With r2SCAN, we obtain for a Ta atom occupying a Sc lattice site (Ta$_{\mathrm{Sc}}$) (site 1 of 3) in monoclinic Sc$_{4}$InBiO (space group P2$_{1}$/m) (1 of 16 replaced) a lattice constant a of 6.110 Å, a lattice constant b of 6.098 Å, a lattice constant c of 8.235 Å, a mean distance from the doped site to its nearest neighbour of 2.486 Å and a change in volume per atom of -1.349 %. With r2SCAN, we obtain for a Bi atom occupying a Sn lattice site (Bi$_{\mathrm{Sn}}$) in hexagonal PtCuZn$_{3}$Sn$_{2}$ (space group P6$_{3}$/mmc) (1 of 12 replaced) a lattice constant a of 4.320 Å, a lattice constant c of 15.39 Å, a mean distance from the doped site to its 7 nearest neighbours of 2.890 Å and a change in volume per atom of 1.043 %. With r2SCAN, we obtain for a Ni atom occupying a Zn lattice site (Ni$_{\mathrm{Zn}}$) in orthorhombic CsYZnTe$_{3}$ (space group Cmcm) (1 of 6 replaced) a lattice constant a of 4.403 Å, a lattice constant b of 17.06 Å, a lattice constant c of 11.74 Å, a mean distance from the doped site to its 4 nearest neighbours of 2.629 Å and a change in volume per atom of -0.538 %. With r2SCAN, we obtain for a Rh atom occupying a Si lattice site (Rh$_{\mathrm{Si}}$) in zinc-blende Si$_{0.5}$Ge$_{0.5}$ (space group F-43m) (1 of 16 replaced) a lattice constant a of 5.543 Å, a mean distance from the doped site to its 4 nearest neighbours of 2.389 Å and a change in volume per atom of -0.032 %.